Q: What does revPBE give for Cd4MnSe5 in R3m?
A: The maximum local spin moment is 4.198 Bohr magnetons.

Q: What does RPBE give for a two-dimensional (2D) nanosheet of CoVS2Br2 (ε_biax = +0.75% in plane)?
A: The maximum local spin moment is 1.661 Bohr magnetons.

Q: What does r²SCAN give for orthorhombic LiNi2SnF9 in Cccm?
A: The maximum local spin moment is 1.760 Bohr magnetons.

Q: What does GGA-PBE give for tetragonal V5Bi4Sb5 in P4/n?
A: The maximum local spin moment is 0.000 Bohr magnetons.